an interstitial N2 molecule in amorphous InGaZnO4 (cooled at 270 K/ps), at a site beside a void where it rests at charge 0 as an N2 molecule, with N bonded to In at 2.49 Å, and N bonded to no metal, Fermi level at the conduction band minimum, against N2 gas by HISS (remark: a learned potential made the glass; not checked against measurements; without dispersion; one site in one model) => defect formation energy, q = 0 1.06 eV